Calculations on the Li_Zn–Cu_Zn complex in ZnO (zinc oxide) (charge -1, spin 1/2, about Cs symmetry, nucleus: Zn with 4 O at 1.97 to 1.98 Å, 3.25 Å from the atom with the most spin, mean of 2 alike) with hybrid DFT (HSE06) (remark: the isotropic part lacks core polarization) yield an isotropic hyperfine coupling constant of ⁶⁷Zn of 0.91 MHz and a ⁶⁷Zn dipolar hyperfine coupling T (A∥ = a_iso + 2T) of 0.31 MHz.